Calculations on aluminum sulfide (space group #109) with SevenNet-0 (machine-learned potential) yield a K0 of 29 GPa.
With HSE06+D3(BJ), we obtain for Bi3SbSe4Cl4 (space group #8) a K0 of 24 GPa.
Calculations on MoNi2Cu (space group #123) with DFT-PBEsol yield a K0 of 224 GPa.
Calculations on Rb2CaZn2SeS3 (space group #8) with DFT-PBEsol yield a K0 of 32 GPa.
Calculations on Mn8FeNi3As4 (space group #215) with PET-OMat-S (machine-learned potential) yield a K0 of 149 GPa.
With DFT (r2SCAN), we obtain for Fe10CoNi (space group #2) a K0 of 192 GPa.
With DFT-PBEsol, we obtain for Sc3AuAl2 (space group #123) a K0 of 91 GPa.
Calculations on HgZn4S3Se2 (space group #44) with PET-MAD-S 1.6+D3(BJ) (machine-learned potential) yield a K0 of 68 GPa.